{"formula": "ZrCoPtZn", "sg": "F-43m", "xc": "r²SCAN", "N(EF) including spin-orbit coupling [per eV per atom]": 0.31, "cohesive energy with SOC [eV per atom]": 4.83}
{"formula": "MgPtAu2", "sg": "P4/mmm", "xc": "r²SCAN", "N(EF) including spin-orbit coupling [per eV per atom]": 0.17}
{"formula": "Sr4PdAu3", "sg": "Pmm2", "xc": "r²SCAN", "N(EF) including spin-orbit coupling [per eV per atom]": 0.52}
{"formula": "FeNi5Pt2", "sg": "Pbam", "xc": "r²SCAN", "N(EF) including spin-orbit coupling [per eV per atom]": 0.75, "cohesive energy with SOC [eV per atom]": 4.87}